mBEEF predicts that LuFeSi (Cmcm) (remark: doubtful) has a cell volume per atom of 16.0 A^3/atom.

DFT-PBEsol gives NbCo2 (P6_3/mmc) (+1.6% biaxial strain in the (0001) plane) a magnetic moment of 0.34 Bohr magnetons per atom.

TASK gives RbAlBiH (R3m) (remark: doubtful) a direction-averaged hole mass m_h (harmonic mean) of 0.203 m₀.

DFT-PBEsol predicts that stannite-type copper zinc germanium sulfide has a median of the optical transition energies of 4.260 eV.

G0W0+BSE predicts that PbGe4O9 (C2) (+1.2% uniaxial strain along [100]) has an E_B of the lowest-lying direct exciton of 0.832 eV, an optical gap (lowest bright exciton) of 4.691 eV and a RI at 589 nm (incl. excitons) of 2.051. In the lab, unstrained PbGe4O9 (otjisumeite) shows a refractive index of 1.943 (single crystal, at 589 nm, greatest principal value).

DFT (r2SCAN) predicts that magnesium iron hydride (Fm-3m) has an onset of the high-absorption region (α ≥ 10/μm) of 3.676 eV, a 589 nm reflectivity of 15.93 %, a RI at 589 nm of 2.329, an extinction coefficient at 589 nm of 0.000, a RI at 193 nm of 2.634 and an extinction coefficient at 193 nm of 1.473.

CHGNet 0.3.0 (machine-learned potential) gives zinc hexafluorozirconate (R-3) (remark: doubtful: the cell is unstable against strain in DFT) a Hill-averaged shear modulus G_H of 14.08 GPa, a Young's modulus E in the Hill approximation of 27.57 GPa, an elastic stiffness coefficient c11 of 26.49 GPa, an elastic stiffness coefficient c12 of -17.71 GPa, an elastic stiffness coefficient c13 of 11.88 GPa and an elastic stiffness coefficient c33 of 65.21 GPa.

WC predicts that rhombohedral Bi (R-3m) (+0.75% shear strain between [1-100] and [11-20]) (remark: doubtful: the k-mesh, or the interpolation on it, may be too coarse) has an average DOS within approximately ±0.2 eV of the Fermi level of 0.119 states/eV per atom.

DFT (r2SCAN) predicts that Pb3Sn2MgS6 (C2/m) (remark: without LO-TO splitting) has a top zone-centre optical mode of 311 cm⁻¹.

hybrid DFT (HSE06) predicts that Sc4Hf2TlIn (P4/mmm) (+1.5% biaxial strain in the (001) plane, other dimensions held) has a computed band gap of 0.00 eV.

r2SCAN+rVV10 predicts that Rh3AgCu2Al2 (Pmmm) has an E_form of -0.45 eV/atom.

DFT (r2SCAN) predicts that FeIr4Cd3 (P4/mmm) has an elastic stiffness coefficient c13 of 176.8 GPa, an elastic stiffness coefficient c33 of 226.4 GPa, an elastic stiffness coefficient c44 of 111.4 GPa, a maximum local spin moment of 3.481 μB, a Poisson's ratio (Hill) of 0.351 and a polycrystalline P-wave velocity of 4.282 km s⁻¹.

rev-vdW-DF2 predicts that SiS2 (P-3m1) (on the lattice of SiSe2) has a computed minimum vertical band gap of 1.753 eV.

hybrid DFT (HSE06) gives WTe2 (P-6m2) (-1.5% biaxial strain in the (0001) plane, other dimensions held) a computed minimum vertical band gap of 1.578 eV.

PET-OMat-S (machine-learned potential) predicts that VSi7C8 (P3m1) has an E_form of -0.18 eV/atom.

DFT-PBEsol gives OsGaO4 (P2_1/c) (-1% biaxial strain in the (100) plane) an average DOS within approximately ±0.4 eV of the Fermi level of 0.554 states/eV per atom, an E_strained − E_unstrained of 2.935 meV/atom and a mean biaxial stress (tension positive) of -4.239 GPa.